Simulation summary

With DFT-PBEsol, we obtain for monoclinic LiC<sub>2</sub>S<sub>2</sub> (#12) a calculated lowest direct bandgap of 1.238 eV.
Calculations on trigonal TaVCSi (#164) with DFT-r2SCAN yield a phonon-limited in-plane resistivity ρ<sub>ab</sub> at 300 K of 21.47 uOhm cm, a phonon resistivity ρ<sub>ph</sub> parallel to c at T = 300 K of 24.76 uOhm cm, an e-ph coupling constant of 0.390 and a conduction-electron mean free path at 300 K of 7.622 nm.
Calculations on cubic VTlF<sub>3</sub> (#221) with TPSSh yield an atomic volume of 14.7 Å^3/atom.
Calculations on BeZnB (F-43m) with AM05 yield an elastic tensor component C<sub>44</sub> of 95.77 GPa, a direction-averaged ω<sub>p</sub> of 8.554 eV, an orientationally averaged ρλ figure of merit of 6.954 10⁻¹⁶ Ω m², a Poisson's ratio (Voigt–Reuss–Hill average) of 0.232, an isotropic aggregate V<sub>P</sub> of 7.487 km/s and a shear sound speed (polycrystalline) of 4.425 km/s.
With MS-PBEl, we obtain for trigonal Li<sub>2</sub>Nb<sub>2</sub>Se<sub>3</sub>S (#156) an E<sub>f</sub> of -1.14 eV/atom.
Calculations on trigonal Zr<sub>2</sub>TaSiC<sub>4</sub> (#156) (+1.5% biaxial strain in the (11-20) plane) with DFT-PBEsol yield an atomic volume of 14.3 Å^3/atom.
With DFT-r2SCAN, we obtain for Ag2CdPbS2Se2 (Fmm2) (+2.4% shear strain between [100] and [010]) an average nearest-neighbor distance ⟨d<sub>NN</sub>⟩ of 2.563 angstrom, a shortest Pb–X distance (X in the first shell) of 2.572 angstrom and a maximum distance from Pb to its first-shell neighbors of 2.661 angstrom.
With DFT-HSE06, we obtain for rhombohedral K<sub>4</sub>BeBi<sub>2</sub> (#166) a density of 3.234 g/cm³, an average nearest-neighbor distance ⟨d<sub>NN</sub>⟩ of 3.079 angstrom, a lattice parameter along the a axis of 6.050 angstrom, a length of lattice vector c of 28.35 angstrom and a mean nearest-neighbour (NN) distance of potassium for a coordination number of 11 of 3.991 angstrom.